Formula  Space group  Method  Remark  Bulk over shear modulus  Longitudinal sound speed [km/s]  Transverse sound speed [km/s]  Mean sound speed [km/s]  Debye temperature [K]  Minimum lattice thermal conductivity [W/(m K)]
In2 S3 Sn2  No. 15  r2SCAN+rVV10  metallic, and in good metals electrons carry most of the heat  1.51  3.15  1.87  2.07  211  0.45